Calculated properties

Crystal & Space group & System & Functional & Result \\
\hline
BaAlSnH & - & (11-20) film, about 11 Å thick (on the ordered crystal's own axes), with Cl for the outermost H & HISS & calculated band-gap energy 0.90 eV \\
CoCu$_2$Al & C2/m & - & DFT-PBEsol & density of states N(E) averaged over approximately E$_F$ ± 0.2 eV 0.596 states/eV per atom; mean carrier speed at the Fermi energy 3.659 10⁵ m/s; spin polarisation of the electronic states near the Fermi level -28.83 %; G$_H$ 46.30 GPa; isotropic Young's modulus in the Voigt–Reuss–Hill (VRH) scheme 127.0 GPa; highest spin moment of any atom 0.547 Bohr magnetons \\